Relaxed structures from a DFT study of atomic H adsorbed on Al-terminated Al3Ta(110) precovered with 2.9 I per nm²

They can include metastable forms and reference structures, such as a clean host or a free molecule. Learned potentials proposed many of the starting structures, and made any amorphous part.

A slab (Al66HI4Ta18), relaxed in rev-vdW-DF2 with the first 48 atoms held:
89
Lattice="10.8783 0 0 -2.7196 12.8247 0 0 0 25" pbc="T T F"
Al 1.36 2.138 6
Al 4.079 2.138 6
Al 6.799 2.138 6
Al 9.518 2.138 6
Al -1.36 6.412 6
Al 1.36 6.412 6
Al 4.079 6.412 6
Al 6.799 6.412 6
Al -1.36 10.687 6
Al 1.36 10.687 6
Al 4.079 10.687 6
Al 6.799 10.687 6
Al 0 0 7.36
Ta 2.72 0 7.36
Al 5.439 0 7.36
Ta 8.159 0 7.36
Ta 0 4.275 7.36
Al 2.72 4.275 7.36
Ta 5.439 4.275 7.36
Al 8.159 4.275 7.36
Al 0 8.55 7.36
Ta 2.72 8.55 7.36
Al 5.439 8.55 7.36
Ta 8.159 8.55 7.36
Al 1.36 2.138 8.72
Al 4.079 2.138 8.72
Al 6.799 2.138 8.72
Al 9.518 2.138 8.72
Al -1.36 6.412 8.72
Al 1.36 6.412 8.72
Al 4.079 6.412 8.72
Al 6.799 6.412 8.72
Al -1.36 10.687 8.72
Al 1.36 10.687 8.72
Al 4.079 10.687 8.72
Al 6.799 10.687 8.72
Ta 0 0 10.079
Al 2.72 0 10.079
Ta 5.439 0 10.079
Al 8.159 0 10.079
Al 0 4.275 10.079
Ta 2.72 4.275 10.079
Al 5.439 4.275 10.079
Ta 8.159 4.275 10.079
Ta 0 8.55 10.079
Al 2.72 8.55 10.079
Ta 5.439 8.55 10.079
Al 8.159 8.55 10.079
Al 1.36 2.137 11.415
Al 4.079 2.137 11.415
Al 6.799 2.138 11.415
Al 9.518 2.138 11.415
Al -1.354 6.408 11.424
Al 1.358 6.406 11.423
Al 4.08 6.407 11.424
Al 6.792 6.409 11.425
Al -1.353 10.69 11.425
Al 1.358 10.693 11.424
Al 4.081 10.694 11.424
Al 6.794 10.691 11.424
Ta 8.159 8.55 12.726
Ta 2.719 0.003 12.771
Ta 8.159 0.003 12.768
Ta 0 4.271 12.768
Ta 5.439 4.272 12.771
Ta 2.72 8.55 12.795
Al 2.719 4.284 12.965
Al 8.159 4.296 12.979
Al 2.72 12.816 12.966
Al 8.158 12.804 12.978
Al -0.022 8.55 13.058
Al 5.462 8.55 13.052
Al 1.355 2.138 14.053
Al 4.079 2.138 14.051
Al 6.803 2.137 14.053
Al 9.518 2.138 14.053
Al -1.356 6.404 14.136
Al 1.336 6.385 14.128
Al 4.101 6.389 14.129
Al 6.794 6.405 14.136
Al -1.356 10.695 14.137
Al 1.336 10.713 14.13
Al 4.099 10.712 14.128
Al 6.793 10.696 14.136
H 2.749 8.557 14.589
I 2.717 6.075 16.517
I 2.719 11.029 16.518
I 8.16 6.191 16.562
I 8.156 10.91 16.562

A slab (Al66HI4Ta18), relaxed in rev-vdW-DF2 with the first 48 atoms held:
89
Lattice="10.8783 0 0 -2.7196 12.8247 0 0 0 25" pbc="T T F"
Al 1.36 2.138 6
Al 4.079 2.138 6
Al 6.799 2.138 6
Al 9.518 2.138 6
Al -1.36 6.412 6
Al 1.36 6.412 6
Al 4.079 6.412 6
Al 6.799 6.412 6
Al -1.36 10.687 6
Al 1.36 10.687 6
Al 4.079 10.687 6
Al 6.799 10.687 6
Al 0 0 7.36
Ta 2.72 0 7.36
Al 5.439 0 7.36
Ta 8.159 0 7.36
Ta 0 4.275 7.36
Al 2.72 4.275 7.36
Ta 5.439 4.275 7.36
Al 8.159 4.275 7.36
Al 0 8.55 7.36
Ta 2.72 8.55 7.36
Al 5.439 8.55 7.36
Ta 8.159 8.55 7.36
Al 1.36 2.138 8.72
Al 4.079 2.138 8.72
Al 6.799 2.138 8.72
Al 9.518 2.138 8.72
Al -1.36 6.412 8.72
Al 1.36 6.412 8.72
Al 4.079 6.412 8.72
Al 6.799 6.412 8.72
Al -1.36 10.687 8.72
Al 1.36 10.687 8.72
Al 4.079 10.687 8.72
Al 6.799 10.687 8.72
Ta 0 0 10.079
Al 2.72 0 10.079
Ta 5.439 0 10.079
Al 8.159 0 10.079
Al 0 4.275 10.079
Ta 2.72 4.275 10.079
Al 5.439 4.275 10.079
Ta 8.159 4.275 10.079
Ta 0 8.55 10.079
Al 2.72 8.55 10.079
Ta 5.439 8.55 10.079
Al 8.159 8.55 10.079
Al 1.355 2.135 11.422
Al 4.074 2.135 11.415
Al 6.804 2.135 11.416
Al 9.521 2.134 11.423
Al 1.357 6.405 11.425
Al 4.08 6.409 11.423
Al 6.798 6.408 11.426
Al 9.519 6.405 11.428
Al -1.352 10.688 11.424
Al 1.361 10.69 11.425
Al 4.077 10.691 11.425
Al 6.793 10.69 11.422
Ta -0.003 4.265 12.721
Ta 2.719 0.012 12.771
Ta 8.158 0.01 12.77
Ta 5.44 4.274 12.771
Ta 8.157 8.543 12.756
Ta 2.723 8.552 12.799
Al 0 0.041 12.984
Al 2.713 4.279 12.967
Al 8.164 4.288 12.982
Al -0.014 8.54 13.041
Al 5.455 8.544 13.026
Al 2.719 12.815 12.963
Al 4.086 2.136 14.055
Al 6.793 2.135 14.055
Al 1.37 2.16 14.144
Al 9.504 2.159 14.143
Al -1.344 6.382 14.142
Al 1.325 6.369 14.126
Al 4.092 6.391 14.131
Al 6.798 6.399 14.145
Al -1.382 10.699 14.062
Al 1.318 10.71 14.129
Al 4.114 10.707 14.127
Al 6.822 10.699 14.061
H 2.752 8.604 14.592
I 2.733 6.054 16.515
I 2.719 11.056 16.502
I -0.001 1.944 16.565
I 8.146 6.131 16.567

A slab (Al66HI4Ta18), relaxed in rev-vdW-DF2 with the first 48 atoms held:
89
Lattice="10.8783 0 0 -2.7196 12.8247 0 0 0 25" pbc="T T F"
Al 1.36 2.138 6
Al 4.079 2.138 6
Al 6.799 2.138 6
Al 9.518 2.138 6
Al -1.36 6.412 6
Al 1.36 6.412 6
Al 4.079 6.412 6
Al 6.799 6.412 6
Al -1.36 10.687 6
Al 1.36 10.687 6
Al 4.079 10.687 6
Al 6.799 10.687 6
Al 0 0 7.36
Ta 2.72 0 7.36
Al 5.439 0 7.36
Ta 8.159 0 7.36
Ta 0 4.275 7.36
Al 2.72 4.275 7.36
Ta 5.439 4.275 7.36
Al 8.159 4.275 7.36
Al 0 8.55 7.36
Ta 2.72 8.55 7.36
Al 5.439 8.55 7.36
Ta 8.159 8.55 7.36
Al 1.36 2.138 8.72
Al 4.079 2.138 8.72
Al 6.799 2.138 8.72
Al 9.518 2.138 8.72
Al -1.36 6.412 8.72
Al 1.36 6.412 8.72
Al 4.079 6.412 8.72
Al 6.799 6.412 8.72
Al -1.36 10.687 8.72
Al 1.36 10.687 8.72
Al 4.079 10.687 8.72
Al 6.799 10.687 8.72
Ta 0 0 10.079
Al 2.72 0 10.079
Ta 5.439 0 10.079
Al 8.159 0 10.079
Al 0 4.275 10.079
Ta 2.72 4.275 10.079
Al 5.439 4.275 10.079
Ta 8.159 4.275 10.079
Ta 0 8.55 10.079
Al 2.72 8.55 10.079
Ta 5.439 8.55 10.079
Al 8.159 8.55 10.079
Al 1.357 2.136 11.408
Al 4.08 2.138 11.417
Al 6.795 2.137 11.425
Al 9.517 2.134 11.425
Al 1.357 6.412 11.417
Al 4.077 6.409 11.421
Al 6.798 6.401 11.426
Al 9.51 6.406 11.42
Al -1.361 10.673 11.428
Al 1.359 10.691 11.436
Al 4.08 10.684 11.422
Al 6.801 10.679 11.428
Ta 8.166 0.001 12.748
Ta 8.144 8.527 12.718
Ta 0.005 4.292 12.786
Ta 5.428 4.267 12.751
Ta 2.709 8.572 12.773
Ta 0.01 12.815 12.81
Al 5.468 0.041 12.932
Al 2.722 4.285 13.023
Al 8.151 4.304 12.993
Al -0.02 8.552 12.954
Al 5.433 8.568 12.989
Al 8.151 12.799 13.059
Al 1.329 2.147 14.038
Al 9.514 2.126 14.063
Al 4.06 2.153 14.128
Al 6.826 2.152 14.149
Al -1.363 6.438 14.147
Al 1.373 6.427 14.056
Al 4.076 6.411 14.059
Al 6.761 6.424 14.146
Al -1.457 10.591 14.134
Al 1.357 10.657 14.147
Al 4.07 10.712 14.143
Al 6.783 10.663 14.142
H 0.427 12.313 14.516
I 5.363 1.762 16.529
I -0.052 10.232 16.512
I 8.159 6.181 16.561
I 5.407 10.446 16.574
